formula & space group & method & remark & formation energy [eV/atom] \\
\hline
In3Al3Sb2As4 & P3m1, no. 156 & HSE & doubtful: it includes the strain energy of another functional's geometry & -0.4 \\
Ir5Ni2Si2Ge2 & P3m1 & GGA-PBEsol & - & -0.3 \\
TaTiRh2 & P4/mmm, no. 123 & TM & - & -0.5 \\
Tl3NbP2Cl2 & Fmm2 & SevenNet-0 (machine-learned potential) & doubtful: it includes the strain energy of another functional's geometry & -0.4 \\
Sr2HfZrP4 & P-1, no. 2 & GGA-PBEsol & - & -1.1 \\
Fe7Ni & I4/mmm, no. 139 & DFT-LDA & - & 0.0 \\
Ta2SnSe4 & Imm2 & MS2 & doubtful: it includes the strain energy of another functional's geometry & -0.7 \\
Y3Se2 & R-3m, no. 166 & r²SCAN & - & -1.6 \\
CdRhSi2 & P4/nmm & HSE & - & -0.3 \\
Hf3MoCo2Ge3 & Amm2, no. 38 & SevenNet-0 (machine-learned potential) & - & -0.6 \\
C4H5N3Se5 & P-1 & rVV10 & doubtful: the cell isn't fully relaxed & 0.2 \\
Ti2MnIr2PdSn2 & P-4m2, no. 115 & r²SCAN & - & -0.5 \\
Ag2HfSO6 & R3, no. 146 & GGA-PBEsol & - & -1.4 \\
ScTaN2O & Fmmm, no. 69 & mBEEF & doubtful: it includes the strain energy of another functional's geometry & -1.8 \\
CaLaCu2Si4 & Amm2, no. 38 & r²SCAN & - & -0.5 \\
InSeF & C2/m, no. 12 & r2SCAN+D3(BJ) & - & -1.6 \\
Co3Pd2Fe3 & P3m1, no. 156 & DFT-LDA & doubtful & 0.1 \\
TaPd7 & C2/m, no. 12 & HSE & doubtful: it includes the strain energy of another functional's geometry & -0.4 \\
Cu2CdGeSe2Te2 & Fmm2, no. 42 & PET-MAD-S 1.6 (machine-learned potential) & - & -0.3 \\
Ti2MoSe2Te4 & P3m1 & DFT-LDA & doubtful: it includes the strain energy of another functional's geometry & -0.6 \\
Hf3V4N7 & C2/m, no. 12 & r²SCAN & - & -1.5 \\
Ag5HCl4 & I4/mmm, no. 139 & AM05 & doubtful: it includes the strain energy of another functional's geometry & -0.2 \\
KNaSrCaBr6 & R3 & PBEsol+D3(BJ) & doubtful: it includes the strain energy of another functional's geometry & -2.3 \\
Au5In2Bi2 & P-3m1, no. 164 & MS-B86bl & - & -0.1 \\